Relaxed structures from a DFT study of interstitial H in amorphous Al-Sn-Zn oxide (Al:Sn:Zn = 1:2:4)

They can include metastable forms and reference structures, such as a clean host or a free molecule. Learned potentials proposed many of the starting structures, and made any amorphous part.

A periodic cell (Al10HO95Sn20Zn40, charge -1), relaxed in r2SCAN:
166
Lattice="12.5944 0 0 0 12.5944 0 0 0 12.5944" pbc="T T T"
Al 6.734 0.079 0.498
Zn 8.085 7.504 0.501
Zn 3.67 1.087 0.626
Sn 9.492 1.945 0.628
O 11.239 1.074 0.91
O 3.899 3.421 1.144
O 0.492 8.058 1.219
O 7.843 1.176 1.342
O 9.319 6.21 1.278
Sn 11.28 7.039 1.36
Zn 6.12 9.792 1.353
O 0.344 11.281 1.42
O 0.77 3.273 1.494
Zn 2.485 7.915 1.555
O 9.819 10.877 1.579
O 6.065 11.603 1.722
Zn 5.607 3.275 1.913
O 5.132 8.125 1.857
O 7.76 8.89 1.918
Zn 11.638 4.031 1.989
Zn 2.463 4.388 2.116
O 9.711 3.341 2.177
Sn 11.274 12.174 2.293
O 3.097 0.399 2.395
O 2.509 9.681 2.505
Zn 0.424 9.467 2.587
Al 9.247 9.513 2.6
O 2.611 6.261 2.725
O 10.57 8.356 2.723
O 5.539 1.493 2.775
Zn 8.543 5.085 2.8
O 11.927 5.776 2.82
Zn 1.822 11.619 2.855
Zn 4.803 12.142 3.038
O 6.652 4.304 3.073
Zn 6.551 7.654 3.14
Zn 7.341 0.904 3.328
Zn 0.704 2.209 3.297
O 9.803 0.604 3.442
O 0.156 0.388 3.578
Zn 3.788 1.878 3.579
O 11.645 10.633 3.648
O 2.366 3.155 3.703
Zn 0.972 6.56 3.734
O 8.034 6.725 3.743
O 11.75 3.194 3.97
Zn 3.705 9.309 3.993
Sn 9.863 2.573 4.245
O 0.109 8.229 4.233
O 9.282 9.792 4.323
Zn 3.797 6.536 4.4
O 5.226 7.974 4.531
O 7.877 2.328 4.564
Al 10.957 8.944 4.568
O 4.439 11.076 4.607
O 9.56 4.735 4.721
Zn 9.103 11.628 4.712
Zn 11.551 5.058 4.773
O 1.579 10.952 4.844
Sn 6.29 3.642 4.977
O 7.305 12.236 4.995
O 4.324 4.819 5.064
O 2.703 8.014 5.123
O 4.784 2.233 5.257
O 0.975 5.256 5.27
Sn 12.339 11.703 5.279
Sn 8.56 6.426 5.618
Sn 2.589 3.915 5.679
O 10.333 7.579 5.701
Sn 1.117 8.865 5.932
Zn 5.913 11.168 5.922
O 10.459 12.055 5.967
O 6.955 5.173 6.073
O 11.905 9.793 6.066
Zn 3.06 11.398 6.051
O 10.177 2.271 6.233
Al 5.751 8.136 6.191
O 7.5 8.084 6.266
Zn 7.652 0.884 6.506
O 0.146 0.558 6.646
Zn 1.624 1.746 6.815
O 11.497 5.334 6.842
O 3.124 0.503 6.985
O 6.7 2.54 6.956
O 5.282 9.629 7.016
Al 0.723 5.605 7.124
Sn 4.778 1.707 7.238
O 0.417 7.376 7.205
O 2.18 9.996 7.243
O 2.435 5.208 7.324
O 5.77 12.571 7.307
Zn 10.517 3.79 7.354
O 5.077 7.055 7.434
Sn 10.804 0.72 7.473
Zn 5.555 5.184 7.558
O 9.035 6.432 7.71
Sn 11.017 7.334 7.661
O 4.48 3.537 7.967
Zn 8.15 8.535 8.008
O 8.818 0.764 8.116
H 2.124 12.266 8.252
O 11.42 2.302 8.635
Zn 7.481 3.028 8.631
O 9.967 8.793 8.668
Zn 2.865 4.086 8.837
O 0.413 4.734 8.845
O 9.289 3.876 8.88
Sn 4.779 8.458 8.85
Zn 4.909 11.766 8.885
O 11.255 12.002 8.894
O 1.758 2.235 8.981
O 6.869 4.957 9.061
Al 8.57 5.472 9.119
O 12.383 9.386 9.053
O 2.74 7.978 9.222
Sn 1.701 9.817 9.192
O 1.884 11.961 9.152
Al 0.246 3.032 9.302
O 6.766 8.714 9.335
Al 10.865 10.326 9.417
O 4.382 1.111 9.635
O 11.072 6.52 9.578
O 3.98 10.209 9.598
O 6.563 11.587 9.732
O 9.037 10.796 9.816
Sn 8.267 0.081 9.979
O 7.129 1.799 10.091
Zn 10.124 2.769 10.275
Sn 2.473 0.872 10.417
O 4.87 6.999 10.44
O 2.595 4.735 10.607
Sn 12.333 5.468 10.706
O 8.707 6.119 10.722
Zn 9.854 7.733 10.655
Al 5.538 1.929 10.81
Sn 7.256 10.051 10.8
Zn 11.466 12.591 10.789
O 12.25 3.398 10.943
Zn 6.25 5.324 10.861
Sn 2.83 6.744 10.867
O 9.783 0.984 11.071
O 5.194 3.631 11.171
O 0.895 6.979 11.167
O 1.551 9.987 11.215
O 11.345 10.669 11.202
O 0.593 0.704 11.348
Zn 3.634 10.219 11.627
O 2.711 2.337 11.82
Zn 0.161 8.781 11.848
O 8.543 8.867 11.752
O 9.211 3.373 11.915
O 3.046 12.134 11.938
Al 3.65 3.989 11.998
O 5.653 9.468 12.008
O 7.734 11.77 11.968
Zn 9.474 5.187 12.249
O 5.481 1.063 12.341
O 10.934 8.186 12.281
O 3.231 8.297 12.306
Zn 1.087 11.562 12.299
Zn 10.002 10.105 12.413
Zn 0.617 2.345 12.45
O 3.728 5.781 12.538
O 11.498 5.424 12.564
O 6.649 6.28 12.555
Sn 5.053 7.423 12.582

A periodic cell (Al10HO95Sn20Zn40, charge -1), relaxed in HSE06:
166
Lattice="12.5944 0 0 0 12.5944 0 0 0 12.5944" pbc="T T T"
Al 6.731 0.079 0.503
Zn 8.097 7.507 0.5
Zn 3.662 1.066 0.619
Sn 9.487 1.945 0.651
O 11.205 1.054 0.92
O 3.9 3.447 1.143
O 0.489 8.044 1.217
O 7.847 1.166 1.34
O 9.33 6.207 1.274
Sn 11.281 7.038 1.347
Zn 6.16 9.791 1.325
O 0.335 11.286 1.425
O 0.754 3.271 1.501
Zn 2.489 7.92 1.554
O 9.832 10.871 1.576
O 6.066 11.596 1.717
O 5.151 8.133 1.838
Zn 5.617 3.247 1.894
O 7.779 8.886 1.926
Zn 11.631 4.028 2.015
Zn 2.463 4.385 2.126
O 9.709 3.327 2.192
Sn 11.268 12.169 2.297
O 3.098 0.394 2.4
O 2.491 9.674 2.521
Zn 0.41 9.456 2.588
Al 9.269 9.51 2.597
O 2.601 6.265 2.733
O 10.587 8.355 2.711
O 5.537 1.478 2.769
Zn 8.539 5.082 2.806
O 11.915 5.782 2.81
Zn 1.807 11.622 2.851
Zn 4.797 12.128 3.026
O 6.64 4.29 3.071
Zn 6.551 7.675 3.151
Zn 7.335 0.905 3.344
Zn 0.69 2.209 3.298
O 9.807 0.603 3.451
O 0.138 0.385 3.579
Zn 3.784 1.886 3.568
O 11.636 10.638 3.649
O 2.356 3.151 3.711
Zn 0.956 6.563 3.729
O 8.017 6.711 3.753
O 11.733 3.191 3.979
Zn 3.68 9.32 4.02
O 0.102 8.231 4.246
Sn 9.861 2.559 4.253
O 9.29 9.781 4.318
Zn 3.781 6.542 4.411
O 7.883 2.344 4.549
O 5.216 7.975 4.538
Al 10.959 8.942 4.573
O 4.428 11.085 4.616
O 9.552 4.735 4.735
Zn 9.107 11.616 4.721
Zn 11.54 5.053 4.779
O 1.56 10.961 4.848
Sn 6.307 3.642 4.966
O 7.314 12.233 5.015
O 4.304 4.821 5.078
O 2.684 8.025 5.143
O 4.812 2.247 5.23
O 0.965 5.259 5.273
Sn 12.327 11.702 5.273
Sn 8.554 6.42 5.615
Sn 2.575 3.929 5.678
O 10.323 7.574 5.707
Sn 1.1 8.866 5.944
Zn 5.901 11.172 5.93
O 10.462 12.054 5.972
O 6.952 5.164 6.063
O 11.903 9.797 6.059
Zn 3.034 11.41 6.051
O 10.181 2.26 6.231
Al 5.749 8.127 6.196
O 7.497 8.065 6.266
Zn 7.635 0.857 6.548
O 0.133 0.559 6.63
Zn 1.612 1.746 6.826
O 6.702 2.537 6.948
O 11.492 5.327 6.851
O 3.129 0.526 6.971
O 5.295 9.617 7.021
Al 0.714 5.608 7.125
Sn 4.777 1.721 7.187
O 0.394 7.378 7.204
O 2.161 9.999 7.246
O 2.419 5.207 7.325
O 5.748 12.59 7.308
Zn 10.506 3.78 7.361
O 5.076 7.062 7.446
Sn 10.806 0.716 7.471
Zn 5.552 5.184 7.546
O 9.034 6.419 7.705
Sn 11.002 7.314 7.654
O 4.478 3.517 7.96
Zn 8.157 8.538 8.001
O 8.831 0.744 8.126
H 2.152 12.272 8.266
O 11.417 2.299 8.637
Zn 7.45 3.031 8.641
O 9.984 8.787 8.661
Zn 2.853 4.068 8.824
O 0.412 4.731 8.85
Sn 4.794 8.473 8.849
O 9.274 3.867 8.882
Zn 4.918 11.813 8.931
O 11.261 12.006 8.886
O 1.746 2.231 8.994
O 6.865 4.96 9.06
Al 8.565 5.466 9.115
O 12.404 9.405 9.062
O 2.76 7.997 9.233
Sn 1.714 9.821 9.193
O 1.918 11.962 9.161
Al 0.237 3.033 9.309
O 6.776 8.717 9.331
Al 10.888 10.333 9.423
O 11.087 6.522 9.565
O 3.999 10.213 9.593
O 4.369 1.099 9.679
O 6.612 11.556 9.676
O 9.065 10.796 9.845
Sn 8.275 0.072 9.982
O 7.116 1.776 10.086
Zn 10.103 2.764 10.279
Sn 2.465 0.876 10.433
O 4.876 7.021 10.436
O 2.637 4.745 10.593
Zn 9.86 7.735 10.644
Sn 12.336 5.479 10.69
O 8.726 6.115 10.71
Zn 11.457 0.012 10.776
Al 5.535 1.924 10.822
Sn 7.27 10.046 10.79
O 12.252 3.421 10.94
Zn 6.236 5.334 10.857
Sn 2.854 6.744 10.857
O 9.769 0.983 11.066
O 5.21 3.625 11.184
O 0.924 6.956 11.152
O 1.562 9.982 11.208
O 11.372 10.69 11.205
O 0.59 0.717 11.345
Zn 3.627 10.218 11.614
O 8.55 8.875 11.75
O 2.709 2.346 11.824
Zn 0.188 8.748 11.842
O 9.226 3.362 11.942
O 7.701 11.775 11.948
O 3.026 12.137 11.94
Al 3.664 3.998 11.996
O 5.672 9.466 11.993
Zn 9.487 5.185 12.241
O 10.945 8.187 12.272
O 3.242 8.294 12.302
Zn 1.05 11.553 12.281
O 5.481 1.07 12.358
Zn 0.642 2.38 12.432
Zn 10.025 10.101 12.403
O 11.501 5.452 12.534
O 3.752 5.794 12.519
O 6.653 6.306 12.536
Sn 5.061 7.437 12.574

A periodic cell (Al10O95Sn20Zn40), relaxed in r2SCAN:
165
Lattice="12.5944 0 0 0 12.5944 0 0 0 12.5944" pbc="T T T"
Sn 5.068 7.344 0.017
O 5.48 1.242 0.064
Zn 8.101 7.496 0.418
Al 6.704 0.035 0.574
Sn 9.454 1.912 0.604
Zn 3.463 1.18 0.779
O 11.188 1.08 1.01
O 3.825 3.346 1.166
O 9.344 6.218 1.194
Sn 11.316 7.039 1.322
O 0.45 8.082 1.267
O 7.829 1.13 1.402
Zn 2.379 7.997 1.42
Zn 6.103 9.698 1.418
O 0.299 11.304 1.52
O 0.759 3.204 1.569
O 9.794 10.855 1.599
Zn 5.606 2.739 1.67
O 6.029 11.526 1.75
O 5.15 7.95 1.925
Zn 11.639 4.016 1.998
O 7.782 8.804 1.979
Zn 2.434 4.329 2.082
O 9.686 3.358 2.175
Zn 8.376 4.978 2.355
Sn 11.205 12.182 2.38
O 6.61 4.121 2.545
O 2.518 6.26 2.538
O 2.52 9.71 2.494
O 3.036 0.458 2.561
Zn 0.399 9.5 2.59
Al 9.269 9.491 2.629
O 10.555 8.301 2.736
O 11.884 5.763 2.833
Zn 1.791 11.636 2.924
Zn 4.783 12.133 3.054
O 5.494 1.413 3.166
Zn 6.746 7.67 3.233
Zn 0.675 2.188 3.407
O 9.679 0.595 3.531
Zn 7.371 0.891 3.485
Zn 0.963 6.631 3.616
Zn 4.004 6.99 3.635
O 0.051 0.387 3.67
O 11.587 10.601 3.71
O 2.363 3.158 3.829
O 7.796 6.195 3.813
Zn 3.671 1.685 4.046
O 11.719 3.2 4.018
Zn 3.657 9.507 4.083
Sn 9.82 2.602 4.23
O 0.143 8.249 4.239
O 9.261 9.699 4.367
O 7.797 2.528 4.532
Sn 6.31 4.05 4.519
O 4.556 5.327 4.462
O 5.382 8.206 4.483
Al 10.987 8.882 4.596
O 4.499 11.143 4.673
Zn 11.598 5.091 4.764
O 1.63 11.01 4.898
Zn 9.048 11.495 4.888
O 2.796 8.025 5.049
O 9.677 4.602 5.114
O 1.121 5.369 5.176
O 7.345 12.295 5.245
O 4.706 2.986 5.343
Sn 2.973 4.42 5.254
Sn 12.335 11.631 5.331
Sn 8.598 6.269 5.666
O 10.384 7.467 5.689
Sn 1.215 8.819 5.943
O 6.967 4.996 6.14
O 11.972 9.706 6.126
Zn 5.942 11.183 6.085
Zn 3.156 11.587 6.126
O 10.453 11.916 6.079
O 2.966 1.198 6.152
O 9.957 2.067 6.221
Al 5.783 8.068 6.173
O 7.547 7.921 6.256
Zn 8.062 1.169 6.405
O 0.09 0.523 6.649
O 11.625 5.206 6.832
Sn 4.731 1.804 7.069
O 2.447 4.679 7.138
Al 0.814 5.467 7.067
O 5.404 9.538 7.072
O 6.666 2.095 7.236
Zn 10.371 3.752 7.179
O 0.535 7.269 7.195
O 2.248 10.02 7.228
O 4.808 12.363 7.237
O 5.093 6.967 7.412
Sn 10.828 0.632 7.548
Zn 1.691 0.733 7.598
Zn 5.645 5.112 7.637
Sn 11.114 7.216 7.648
O 9.113 6.343 7.732
Zn 8.22 8.43 7.995
O 4.622 3.472 8.168
O 8.92 0.758 8.264
O 11.457 2.291 8.573
O 10.067 8.732 8.656
Zn 7.387 2.929 8.777
O 9.271 3.771 8.828
O 0.58 4.709 8.825
Sn 4.842 8.42 8.836
Zn 2.931 3.912 8.895
O 1.787 2.145 9.041
O 11.383 11.941 8.96
O 6.916 4.891 9.128
Al 8.62 5.379 9.132
Zn 4.842 11.838 9.099
O 2.111 12.042 9.065
Al 0.28 3.012 9.248
O 2.795 7.98 9.184
O 12.514 9.343 9.244
Sn 1.849 9.946 9.195
O 6.846 8.595 9.344
Al 10.923 10.282 9.454
O 6.666 11.474 9.477
O 11.167 6.445 9.565
O 4.064 10.147 9.709
O 4.404 1.033 9.932
O 9.115 10.763 9.906
Sn 8.267 0.035 10.026
Zn 10.139 2.689 10.222
O 7.142 1.735 10.307
O 4.907 6.955 10.44
Sn 2.476 0.766 10.555
O 2.604 4.726 10.592
Zn 9.883 7.703 10.599
Sn 12.452 5.427 10.699
O 8.783 6.095 10.699
Sn 2.872 6.745 10.828
Sn 7.255 10.001 10.757
O 12.289 3.37 10.899
Zn 6.241 5.284 10.889
Zn 11.476 12.543 10.865
Al 5.541 1.923 10.99
O 9.798 0.932 11.148
O 0.947 6.981 11.183
O 1.638 10.025 11.234
O 5.185 3.625 11.253
O 11.396 10.618 11.263
Zn 0.067 8.829 11.424
O 0.587 0.631 11.452
Zn 3.667 10.198 11.719
O 2.625 2.344 11.845
O 8.566 8.873 11.753
O 9.269 3.355 11.893
O 7.55 11.777 11.902
Al 3.619 3.977 12.03
O 5.718 9.393 12.067
O 3.068 12.119 12.139
Zn 9.609 5.167 12.172
O 10.964 8.135 12.212
O 3.285 8.277 12.295
Zn 1.086 11.479 12.411
Zn 0.597 2.341 12.467
O 3.728 5.754 12.529
O 6.692 6.246 12.546
Zn 10.045 10.029 12.451
O 11.59 5.388 12.57
